full matrix elements in PBEsol, on HSE06's bands gives Rb2MgSnO4 (rubidium magnesium tin oxide) (space group No. 10) (carriers: electrons) an electron mobility calculated with full electron–phonon matrix elements of 110 cm²/(V s). full matrix elements in PBEsol, on HSE06's bands gives CsLuO2 (cesium lutetium oxide) (space group No. 194) (carriers: electrons) an electron mobility calculated with full electron–phonon matrix elements of 55 cm²/(V s). full matrix elements in PBEsol, on HSE06's bands gives CsKCdPb (space group P21/m) (carriers: electrons) an electron mobility calculated with full electron–phonon matrix elements of 67 cm²/(V s). full matrix elements in PBEsol, on HSE06's bands gives RbInO2 (rubidium indium oxide) (space group No. 166) (carriers: electrons) an electron mobility calculated with full electron–phonon matrix elements of 170 cm²/(V s).